With hybrid DFT (HSE06), we obtain for Rb3Cd2O4 in C2/m a calculated band-gap energy of 0.20 eV.

With hybrid DFT (HSE06), we obtain for C10H18MnN2O8 in P21/c a calculated band-gap energy of 3.96 eV.

Calculations on Ba2SiTe2S2 in P21/m with hybrid DFT (HSE06) yield a calculated band-gap energy of 2.29 eV.

With DFT (r2SCAN), we obtain for Sc6RuP2 in P-62m a calculated band-gap energy of 0.00 eV.

With hybrid DFT (HSE06), we obtain for Hf4VN4 in I4/m a calculated band-gap energy of 0.00 eV.

Calculations on Li2Ag2TiS4 in I-42m with hybrid DFT (HSE06) yield a calculated band-gap energy of 2.44 eV.

Calculations on Sc11Rh4In9 in Cmmm with DFT (r2SCAN) yield a calculated band-gap energy of 0.00 eV.

With DFT (r2SCAN), we obtain for Sr3Au2Zn4 in C2/m a calculated band-gap energy of 0.00 eV.